First-principles data

compound  space group  case  method  remark  principal ²⁷Al hyperfine value (smallest in size) [MHz]  principal ²⁷Al hyperfine value (middle in size) [MHz]  principal ²⁷Al hyperfine value (largest in size) [MHz]
theta-Al₂O₃  C2/m, #12  Vac_O-Hf_Al complex, charge 0, spin 1/2, on the Al site with 6 O at a mean 1.93 Å and the O site with 3 Al at a mean 1.79 Å, about Cs symmetry, nucleus: Al with 6 O at 1.86 to 2.02 Å, 3.21 Å from the atom with the most spin, mean of 2 alike  HSE  the isotropic part lacks core polarization  10.2  10.3  12.2
wurtzite AlN  P63mc  Ru on Al's site, charge 0, spin 1/2, about C1 symmetry, nucleus: Al with 4 N at 1.88 to 1.90 Å, 3.13 Å from the atom with the most spin  HSE  the isotropic part lacks core polarization  7.51  7.61  10.1